Computed values

compound	symmetry	method	remark	formation enthalpy [eV per atom]
W3RuIr2	P4/mmm	r²SCAN+SOC	-	-0.15
SrSiBi2O8	P-3	GAM	-	-1.24
Ti5C4O	Immm	MACE-MPA-0 (machine-learned potential)	-	-1.28
In3Al3GaP2As5	Cm	DFT-PBEsol	-	-0.32
Sr2Si3	Cmcm	DFT (LDA)	doubtful: it includes the strain energy of another functional's geometry	-0.53
Ta3S4	P6_3/m	DFT-r2SCAN	-	-1.14
V5IrGa2	I4/mmm	DFT-PBEsol	-	-0.22
CoPtGe4	R-3m	DFT-PBEsol	-	-0.29
VIr2Se6	C2/m	DFT-r2SCAN	-	-0.48
Pd3NiS4	P4_2/m	DFT-r2SCAN	-	-0.50
FeIn2S4	I-42m	DFT-PBEsol	-	-0.46
Cs2PtHgBr6	I4/mmm	DFT-PBEsol	-	-1.10